Computed values

| Compound | Symmetry | Theory | Remark | Result |
|---|---|---|---|---|
| monoclinic KRuPb2O6 | P21/c, monoclinic | DFT-r2SCAN | doubtful | volume per atom 14.7 Å^3/atom |
| SbBrCl3 | P1 | RS-DDH | - | calculated highest occupied to lowest unoccupied eigenvalue gap 3.381 eV |